Calculated properties

r2SCAN run on Ga3NiTa2 (No. 194) finished: density = 12.13 g/cm³, cohesive energy = 5.24 eV/atom, states at Fermi level = 0.324 per eV per atom